DFT results

AlGaHgS₃Se (space group P1), biaxially strained by -1% in the (010) plane / r2SCAN / distance from mercury to the furthest atom in its first coordination sphere: 2.635 angstrom / (010) out-of-plane strain: 0.865 %
Ag2HgSnS2Se2 (space group Fmm2), +2.4% biaxial strain in the (001) plane / r2SCAN / distance from mercury to the furthest atom in its first coordination sphere: 2.690 angstrom / (001) out-of-plane strain: -3.577 %
ordered Hg₀.₈Cd₀.₂Se₀.₄Te₀.₆ (space group Imm2), biaxially strained by +1% in the (010) plane / r2SCAN / distance from mercury to the furthest atom in its first coordination sphere: 2.844 angstrom / (010) out-of-plane strain: -0.955 %
SnHgSe (space group Cmme), pressure: 1.5 GPa / r2SCAN / distance from mercury to the furthest atom in its first coordination sphere: 3.510 angstrom / volume strain ε_V: -4.826 %